Simulation summary

SrLaGa3 (Cmcm) | DFT-r2SCAN | ε2^inter(3 eV): 11 | ε2^inter(5 eV): 7.3
GaNiTe (R3̄m) | r2SCAN+rVV10 | ε2^inter(0.5 eV): 25 | ε2^inter(0.75 eV): 24 | ε2^inter(1 eV): 18 | ε2^inter(1.25 eV): 15 | ε2^inter(1.5 eV): 14 | ε2^inter(2 eV): 13
Fe₁₅Mn (Pm3̄m) | DFT-r2SCAN | ε2^inter(3 eV): 17 | ε2^inter(5 eV): 6.1
LaCoRhAs2 (P4/nmm) | DFT-r2SCAN | ε2^inter(0.5 eV): 35 | ε2^inter(0.75 eV): 29 | ε2^inter(1 eV): 23 | ε2^inter(1.25 eV): 28 | ε2^inter(1.5 eV): 26 | ε2^inter(2 eV): 15
AlGa₄Mg (C2/m) | DFT-r2SCAN | ε2^inter(0.5 eV): 162 | ε2^inter(0.75 eV): 106 | ε2^inter(1 eV): 60 | ε2^inter(1.25 eV): 37 | ε2^inter(1.5 eV): 30 | ε2^inter(2 eV): 26
Ti₄C₂AsSe (P6̄m2) | DFT-r2SCAN | ε2^inter(0.5 eV): 42 | ε2^inter(0.75 eV): 33 | ε2^inter(1 eV): 30 | ε2^inter(1.25 eV): 32 | ε2^inter(1.5 eV): 23 | ε2^inter(2 eV): 15
BaAgIn2 (Cmcm) | DFT-r2SCAN | ε2^inter(3 eV): 14 | ε2^inter(5 eV): 3.1
Hf3Pt12Cu (P4/mmm) | DFT-r2SCAN | ε2^inter(3 eV): 20 | ε2^inter(5 eV): 10
Sr2Pt4Bi3Sb (P-4m2) | r2SCAN+rVV10 | ε2^inter(0.5 eV): 75 | ε2^inter(0.75 eV): 38 | ε2^inter(1 eV): 25 | ε2^inter(1.25 eV): 22 | ε2^inter(1.5 eV): 18 | ε2^inter(2 eV): 15
PtRhNiTa (I4̄m2) | DFT-r2SCAN | ε2^inter(0.5 eV): 57 | ε2^inter(0.75 eV): 34 | ε2^inter(1 eV): 29 | ε2^inter(1.25 eV): 28 | ε2^inter(1.5 eV): 23 | ε2^inter(2 eV): 21
Pa₂AsON (P3m1) | DFT-r2SCAN | ε2^inter(3 eV): 9.3 | ε2^inter(5 eV): 8.4
Rh₂MgB₂ (Fddd) | DFT-r2SCAN | ε2^inter(0.5 eV): 46 | ε2^inter(0.75 eV): 45 | ε2^inter(1 eV): 16 | ε2^inter(1.25 eV): 12 | ε2^inter(1.5 eV): 21 | ε2^inter(2 eV): 20
RuCrVTa (F4̄3m) | DFT-r2SCAN | ε2^inter(0.5 eV): 58 | ε2^inter(0.75 eV): 51 | ε2^inter(1 eV): 47 | ε2^inter(1.25 eV): 84 | ε2^inter(1.5 eV): 65 | ε2^inter(2 eV): 34
IrSc₂ (Fd3̄m) | DFT-r2SCAN | ε2^inter(0.5 eV): 68 | ε2^inter(0.75 eV): 34 | ε2^inter(1 eV): 47 | ε2^inter(1.25 eV): 36 | ε2^inter(1.5 eV): 27 | ε2^inter(2 eV): 25
Al₄NiFe₂ (I4/mmm) | DFT-r2SCAN | ε2^inter(3 eV): 12 | ε2^inter(5 eV): 8.6
TaNiP (Pnma) | DFT-r2SCAN | ε2^inter(3 eV): 17 | ε2^inter(5 eV): 11
InY₈S₄ (I4/m) | r2SCAN+rVV10 | ε2^inter(0.5 eV): 45 | ε2^inter(0.75 eV): 46 | ε2^inter(1 eV): 31 | ε2^inter(1.25 eV): 20 | ε2^inter(1.5 eV): 16 | ε2^inter(2 eV): 11
AlZnPt₂Ca₂ (Ibam) | DFT-r2SCAN | ε2^inter(0.5 eV): 44 | ε2^inter(0.75 eV): 37 | ε2^inter(1 eV): 23 | ε2^inter(1.25 eV): 23 | ε2^inter(1.5 eV): 24 | ε2^inter(2 eV): 19
AgPd₇Sb₂ (I4/mmm) | DFT-r2SCAN | ε2^inter(0.5 eV): 70 | ε2^inter(0.75 eV): 36 | ε2^inter(1 eV): 29 | ε2^inter(1.25 eV): 25 | ε2^inter(1.5 eV): 17 | ε2^inter(2 eV): 15
W₁₄VTa (Cmmm) | DFT-r2SCAN | ε2^inter(3 eV): 20 | ε2^inter(5 eV): 22
Sc6TeSe2S3 (C2/m) | DFT-r2SCAN | ε2^inter(0.5 eV): 63 | ε2^inter(0.75 eV): 22 | ε2^inter(1 eV): 11 | ε2^inter(1.25 eV): 9.7 | ε2^inter(1.5 eV): 13 | ε2^inter(2 eV): 9.2
CuPd₂La (Pnma) | DFT-r2SCAN | ε2^inter(3 eV): 15 | ε2^inter(5 eV): 8.2
Y₂AsTe (P6₃/mmc) | r2SCAN+rVV10 | ε2^inter(3 eV): 7.4 | ε2^inter(5 eV): 9.7
Bi₂Ga₂Au₇Mg (C2/m) | DFT-r2SCAN | ε2^inter(0.5 eV): 138 | ε2^inter(0.75 eV): 91 | ε2^inter(1 eV): 55 | ε2^inter(1.25 eV): 44 | ε2^inter(1.5 eV): 30 | ε2^inter(2 eV): 16